Calculated properties

## TiMn<sub>2</sub>Cd [P4/mmm]
GGA-PBEsol results
remark: doubtful
wavenumber of the lowest-lying optical phonon at the Brillouin zone centre (negative if imaginary): 118.9 1/cm